compound & space group & case & functional & remark & result \\
\hline
rhombohedral VSn$_{2}$Se$_{6}$ & R$\bar{3}$, #148 & free-standing 2D crystal, 2 monolayers & r2SCAN & not the ground state; doubtful & theoretical bandgap energy 0.00 eV \\
tetragonal AuGaSe$_{2}$(101) surface & P4$_{2}$/m, #84 & d$_{slab}$ = 4.4 Å & r2SCAN & - & conduction band minimum below the vacuum level 3.53 eV \\
IrCuAl2 & Fm-3m & Zn substituting for Al, 1 in 16 & HSE06 & - & density of states within about 0.4 eV of the Fermi energy 0.310 states/eV per atom \\
monoclinic Fe$_{4}$PtNi & P2/m, #10 & - & mBEEF & - & density of states within about 0.4 eV of the Fermi energy 0.687 states/eV per atom; degree of spin polarisation around E$_{F}$ -57.03 %; highest spin magnetic moment among all atomic sites 2.881 μB \\